DFT results

Zr diffusion along the Σ7 (21-30)[0001] symmetric tilt grain boundary in hcp Ru by RPBE (remark: the same calculation in r2SCAN missed its lab check; may depend on the cell's width) -> energy barrier for Zr interstitial or interstitialcy migration along [0001] 3.78 eV